First-principles data

When MoO2Cl2 adsorbed on the Mo(321) surface precovered with 10.8 × 10^14 O atoms/cm² (slab area 1.11 × 10⁻¹⁴ cm² per cell) is calculated with rev-vdW-DF2 (remark: the layer rearranges into a higher form than its reference, and a lower one may exist; an adsorbed state may be short-lived), the net Bader charge of the adsorbate is -1.82 e, the Δφ on adsorption is 0.38 eV and the maximum harmonic vibrational wavenumber of the adsorbate is 539 cm-1.

We ran PBEsol ΔSCF on r2SCAN+rVV10 geometries on a surface Ru atom (bonded to H and 9 Ru; 1.2 Å below the adsorbate-free surface's top heavy atom; one of 3 alike) beside intact adsorbed Al(NMe2)3 on (2×2)-O_hcp/Ru(0001) at θ_O = 0.25 (surface coverage 0.99 nm⁻²) (remark: its lab check passed, but had no case like this) and found that its Ru 3d5/2 binding energy (referenced to the Fermi level, calibrated to one measured line) is 279.63 eV and its Ru 3d5/2 binding energy shift relative to the substrate peak is -0.36 eV.

When a vacancy of N at the 180° domain wall on (11-20) in wurtzite AlN (the armchair inversion boundary, charge +3, one defect per 107 Å² of wall, wall moving held flat) is calculated with r2SCAN+rVV10 (remark: not checked against measurements; uncorrected for its images' field, which can attract the wall), the activation energy for the domain wall to step through the defect (easier direction) is 1.634 eV, the domain-wall step barrier through the defect, harder direction is 1.634 eV, the maximum cumulative energy rise as the domain wall passes the defect, easier direction is 2.455 eV and the overall activation energy for the domain wall to cross the defect, harder direction is 2.687 eV.

We ran TASK on r2SCAN geometries on GaN (P63mc) with Zn on 1.39% of the Ga sites (6.1×10²⁰ cm⁻³) (periodic array of neutral dopants, at the undoped r2SCAN lattice, no spin-orbit coupling) (remark: not checked against measurements) and found that its dopant scattering strength for holes 0.08 eV from the band edge at scattering vector 0.40 Å⁻¹, as rms matrix element times cell volume is 76 eV Å³.

When the splitting of the silicon–hydrogen bond of Si(GeH3)2F–H (a cluster mimicking SiGe) by the OH⁻ anion in water (associative pathway, 3 additional explicit waters, etchant concentration 1 mol/L) is calculated with ωB97M-V/C-PCM//B3LYP-D4 (remark: this method missed its lab check; the change with temperature is unreliable), the log10 k (Eyring, per bond, k in s⁻¹, 80 °C, 1 M etchant) is 4.2.

When a suspended (100)-oriented film, 1.07 nm in thickness, of Cu (Fm-3m) (6 ML thick) is calculated with r2SCAN (remark: this method missed its lab check on elements' work functions), the work function is 4.51 eV.

When an N atom (in C8H25N4Sn; bonded to 2 C and Sn; accepting an H bond from O) of reacted Sn(NMe2)4 (turned into C8H25N4Sn (with H from the slab, on O)) on amorphous SiO2 with 4.1 OH per nm² (coverage 0.69 per nm²) is calculated with r2SCAN ΔSCF on r2SCAN+rVV10 geometries (remark: not checked against measurements; one small patch, and a learned potential made the glass; the surface is metastable, as it has a lower form; other products may be lower), the N 1s core-level shift (CLS) referenced to N with 2 C and one Sn as bonded neighbors in the isolated Sn(NMe2)4 molecule is 1.00 eV, the initial-state component of the N 1s chemical shift with respect to N with one Sn and 2 C neighbours in tetrakis(dimethylamido)tin(IV) vapour is 1.61 eV and the final-state (screening) part of the N 1s shift (relative to N bonded to 2 C and Sn in gaseous Sn(NMe2)4) is -0.61 eV.

We ran ωB97M-V//r2SCAN+rVV10 on the reaction ScCl2* + F* + HCl(g) → ScCl3* + HF(g) at a top Sc atom (originally bonded to 6 F) on ScF3 (100) facet at its site of sixfold coordination (periodic surface cell, 1.62 nm² in area) (remark: not checked against measurements; a state may be metastable) and found that its ΔE of ligand uptake is 0.65 eV.

We ran r2SCAN on a suspended (100)-oriented film, 1.04 nm in thickness, of AlRu (Pm-3m) (7 atomic layers thick, Al-terminated top and bottom, top side covered with 5.6 ordered F adatoms per nm², current in the [011] direction at 300 K) (remark: not checked against measurements) and found that its width-normalised ballistic conductance for a chemical potential shift of -0.2 eV is 13.7 G₀/nm, its width-normalised ballistic conductance for a chemical potential shift of -0.1 eV is 12.8 G₀/nm, its width-normalised ballistic conductance for a chemical potential shift of +0.1 eV is 9.99 G₀/nm and its width-normalised ballistic conductance for a chemical potential shift of +0.2 eV is 8.84 G₀/nm.

We ran HSE06 on r2SCAN geometries on an O atom (bonded to 3 In and 1 Ga; 2.38 Å from the defect) at an O vacancy holding two H (charge +2; as one H on metal and a hydroxyl; the missing O was bonded to 1 In and 2 Ga; nearest metals Ga at 1.7 Å, Ga at 2.2 Å, In at 2.4 Å, In at 3.2 Å and Ga at 3.4 Å) in amorphous In-Ga oxide (In:Ga = 3:1) (remark: such values missed their lab check; a learned potential made the glass; includes a lasting rearrangement of the glass) and found that its ¹⁷O C_Q is -2.99 MHz.

When an In atom (bonded to 6 O at 2.07 to 2.64 Å) in amorphous InGaZnO4 of low density (5.24 g/cm³) (defect-free, quenched sample 3) is calculated with r2SCAN (remark: such values missed their lab check, which had only other elements; a learned potential made the glass), the ¹¹⁵In quadrupole coupling C_Q (eQV_zz/h) is 224 MHz and the EFG asymmetry parameter η is 0.88.

When Ir on Hf's site in monoclinic HfO2 (P21/c) (net spin 1 μB at charge -4 and 0 μB at charge -5, in a metastable form at charge -5) is calculated with HSE06 (remark: one charge is never the lowest (negative U); an unsure charge correction; the host also self-traps holes; such energies were too low in their lab check), the vertical transition energy for radiative hole capture, initial charge state -5 is 3.93 eV.

When the gas-phase reaction Mg(OEt)2 → MgH(OEt) + MeCHO is calculated with PBE0-D3(BJ), the transition-state imaginary wavenumber (magnitude) is 202 cm-1, the transition-state C-H bond length (bond being broken) is 2.210 Å, the transition-state Mg-O bond length (bond being broken) is 2.050 Å and the dTS(Mg-H), forming bond is 1.766 Å.

When P on Ni's site in MnP-type NiSi (Pnma) is calculated with r2SCAN (remark: not checked against measurements), the lowest principal value of the force dipole tensor (positive when it dilates the crystal) is 0.6 eV, the intermediate eigenvalue of the elastic dipole tensor (positive for lattice expansion) is 13.2 eV and the P1 (elastic dipole principal values ordered P1 ≥ P2 ≥ P3, positive for dilatation of the crystal) is 14.3 eV.

We ran LAK + Boltzmann transport with a constant relaxation time on InNi2La2 (Pbam) (r²SCAN geometry, c < a < b setting) (remark: the same calculation in r2SCAN missed its lab check on Hall coefficients for a constant mean free path; so anisotropic that a polycrystal's value can lie far from the mean) and found that its ordinary RH at 295 K (H ∥ a, low-field limit, negative if electron-like) is -0.086 ×10⁻¹⁰ m³/C, its 295 K ordinary Hall coeff. (low field, B along b, − for electrons, + for holes) is -2.09 ×10⁻¹⁰ m³/C, its weak-field ordinary Hall constant at 295 K for a c-axis field (positive if hole-like) is -12.3 ×10⁻¹⁰ m³/C and its direction-averaged ordinary low-field Hall coefficient RH at 295 K (negative for electrons) is -4.83 ×10⁻¹⁰ m³/C.

When gaseous NiCl (name: nickel monochloride) is calculated with ωB97M-V//ωB97X-D3(BJ) (remark: not checked against measurements; an electronic state is unsure; not a one-electron transition, so may not be a spectrum's first strong band), the vertical ionization energy is 9.26 eV and the VEA is 1.29 eV.

When the etch step (*Si)SiCl3 + *Si-Cl → *Si-*Si + SiCl4(g), where the two that stay were already bonded before the step (SiCl4 leaving, with a neighbour's Cl; once the site has reacted with 2 HCl) on Si(111) with a full layer of Cl, one on each top Si atom (periodic surface cell, 1.15 nm² in area) is calculated with r2SCAN+rVV10 (remark: this method missed its lab check on barriers; a better way to the gas may need less; includes the strain of a crowded layer), the effective barrier including desorption, defined as the largest rise from any state to a later state is 0.56 eV.

When NiCaN (P4_2/mmc) is calculated with PBEsol + Boltzmann transport (remark: the same calculation in r2SCAN missed its lab check), the electron mean free path λ along a at 295 K, from the ρλ product and the phonon-limited resistivity is 34.6 nm, the EMFP at 295 K, ∥ c (ρλ product / phonon-limited resistivity) is 26.1 nm, the current-weighted electron mean free path along the a axis at 295 K is 35.8 nm and the current-weighted electron mean free path along the c axis at 295 K is 29.6 nm.

We ran B3LYP-D4/C-PCM with no outer waters on aqueous [Zr(C4H3O6)(OH)(H2O)3] (pentagonal bipyramidal, singlet, ligand bound by 1 alcohol O and 2 carboxyl O, protonated at alcohol O; ligand, in any protonation state: L-tartrate) and found that its O–H bond length for the most positively charged H is 0.972 Å, its vibrational zero-point energy is 435.7 kJ/mol and its coordination number of the Zr center is 7.

When a C atom (bonded to 2 F and 2 C; one of 4 alike) of intact adsorbed octafluorocyclobutane on bare α-Al2O3(0001) (coverage 0.73 per nm²) is calculated with r2SCAN on r2SCAN+rVV10 geometries, the Bader charge on C in the ground state is 1.32 e and the initial-state C 1s CLS range over like atoms (max − min) is 0.38 eV.

When a 5-layer stack of BN in Ab Bc Ca Ac Ba stacking (sites lettered from the bottom, anions in capitals) is calculated with HSE06-D3(BJ) on r2SCAN+rVV10 geometries (remark: not checked against measurements), the electrostatic potential jump from the vacuum below to the vacuum above is 117.6 mV and the OOP 2D polarization (positive when pointing up) is 1.041 pC/m.

We ran r2SCAN+rVV10 on an inhibitor layer of bis(dimethylamino)dimethylsilane (bound by SiMe2(NMe2)2 + H* → SiC4H12N* + C2H7N) on disordered RuO2 on Ru(0001) with an OH density of 3.8 nm⁻² (ruthenium native-oxide model) (1.57 nm² of surface per supercell) (remark: this method missed its lab check on layers' densities and losses; its electronic state is in doubt; one patch of a glass that a learned potential made) and found that its saturation coverage, until sites run out or further molecules gain over 1.3 eV less than the first is 1.9 molecules per nm².

We ran optB88-vdW//rev-vdW-DF2 on the reaction SiI3OH* → SiI2OH* + I* on Si-terminated hexagonal MoSi2(10-11) (remark: the same calculation in rev-vdW-DF2 missed its lab check) and found that its activation barrier relative to the adsorbed reactant is 0.69 eV and its ETS relative to the gas-phase reactant is -0.24 eV.

We ran transition-state theory on HSE06-D3(BJ)//r2SCAN+rVV10 on Mo(CO)6 adsorbed on a full inhibitor layer of methanesulfonic acid (bound by MeSO3H + NH2* → CH3SO3* + NH3; 3.4 per nm²) on a-Si3N4 surface bearing 4.3 NH2 groups and 4.3 NH groups per nm² (1.16 nm² supercell, gas pressure 10 Pa) (remark: not checked against measurements; one patch of a glass that a learned potential made; the slab has a lower form; with estimated vibrations) and found that its log10 of the equilibrium fractional coverage by the intact molecule at 250 °C, ignoring reactions is -6.5.

When the first intermediate in the aqueous cleavage of the Ge-Si bond of Ge(SiH3)(OH)2-SiH3 (a cluster model of SiGe) by water (helped by ethylenediamine) (3 further explicit waters, etchant at 1 mol/L, associative path; at this point: adduct) is calculated with ωB97M-V/SMD//B3LYP-D4, the WBI(Ge–Si_leaving) is 0.93, the IAO net charge q(Ge) of the central atom is 0.87 e and the intrinsic atomic orbital (IAO) charge of the departing silicon is 0.37 e.

When a free-standing (001) film of 6 cation layers cut from polar orthorhombic (Pca21) ZrO2 (polar axis c, in-plane lattice relaxed, with areas as cut, with 1 × (OH⁻ added on the positive face and H⁺ added on the negative face) per 27 Å² cell) is calculated with r2SCAN+rVV10 (remark: not checked against measurements), the polar displacement in the middle of the film as a fraction of the bulk value, along the bulk displacement direction is 110 %, the magnitude of the in-plane cation–anion polar displacement at the film center is 0.006 Å and the mid-film polar displacement δz (cations relative to anions, z toward the positive face) is 0.318 Å.

When the reaction Si-F + NH3 → Si-NH2 + HF of one molecule with one Si-F bond in fluorosilicate glass (SiOF) with 7 atomic percent fluorine (model composition Si36F8O68) (one bond (1.58 Å) selected as representative, nearest neighbors of the attacked Si: F 1.58 Å, O 1.61 Å, O 1.61 Å, O 1.61 Å, leaving F bonded to 1 Si) is calculated with r2SCAN on r2SCAN+rVV10 geometries (remark: the same calculation in r2SCAN+rVV10 missed its lab check on reaction energies; the glass is a bond-switching model), the reaction energy ΔE (from the isolated molecule and bare glass, byproduct released as gas, negative if favorable) is 0.85 eV.

When the gas-phase dissociative electron attachment e⁻ + Te(tBu) → Te⁻ + tBu is calculated with ωB97M-V//ωB97X-D3(BJ) (remark: not checked against measurements), the thermodynamic energy threshold E_thr at 0 K is 0.08 eV.

When a free-standing Hf0.5Zr0.5O2 slab (parent phase: monoclinic P21/c, orientation: (111), cation layers: 5) (alternating Hf and Zr planes, 2 O per surface per 49 Å² cell replaced by 2 F each) is calculated with r2SCAN on r2SCAN+rVV10 geometries (remark: not checked against measurements), the surface energy γ (mean of both faces, relative to the crystal and free HF and H2O at 0 K) is 0.0 J m-2, the energy measured from bulk monoclinic (P21/c) and reservoirs of free HF and H2O at 0 K is -4.4 meV per cation, the total-energy change per oxygen atom of the bare film replaced by 2 F, with uptake of HF and release of H2O (exothermic if negative) is -2.178 eV and the absolute value of the vacuum-level discontinuity across the film is 0.06 eV.

We ran r2SCAN with spin–orbit coupling + Boltzmann transport with a constant mean free path on Ni3Y2Si5 (Ibam) (r²SCAN geometry, c < a < b setting) (remark: the same calculation in r2SCAN missed its lab check) and found that its ordinary RH at 295 K (H ∥ a, low-field limit, negative if electron-like) is 5.91 ×10⁻¹⁰ m³/C, its 295 K ordinary Hall coeff. (low field, B along b, − for electrons, + for holes) is 9.81 ×10⁻¹⁰ m³/C, its weak-field ordinary Hall constant at 295 K for a c-axis field (positive if hole-like) is 11.1 ×10⁻¹⁰ m³/C and its direction-averaged ordinary low-field Hall coefficient RH at 295 K (negative for electrons) is 8.93 ×10⁻¹⁰ m³/C.

We ran LC-ωPBE-D3(BJ)/SMD//B3LYP-D4 on the reaction H3PO4 + Si(OH)2(NHSiH3)(CH2SiH3) → SiH3(NH2) + Si(OH)2(CH2SiH3)(OP(O)(OH)2) in water (1 molar in pure water, molecules treated as undissociated, explicit solvent omitted) (remark: checked against only a few measurements) and found that its G(products) − G(reactants) at 25 °C is -34.7 kJ/mol.

When the first transition state in the aqueous cleavage of the Si-O bond of Si(CH3)(OH)2-OSiH3 (a cluster model of a low-k organosilicate) by water (3 further explicit waters, in pure water, associative path; at this point: Si-O forms and 2 H transfers) is calculated with B3LYP-D4/C-PCM, the length of the Si–O bond to the leaving group is 1.778 Å, the magnitude of the imaginary frequency ν‡ is 729 cm-1, the bond-forming Si–O distance is 1.842 Å and the ∠(forming bond, bond to LG) is 172 degrees.